orthorhombic Cu$_{4}$PdO$_{5}$(131) surface (space group Cccm) by DFT (r2SCAN) -> surface energy per unit area 1.18 J/m^2